beta′-TiCu4 by r2SCAN meta-GGA -> theoretical E_gap 0.00 eV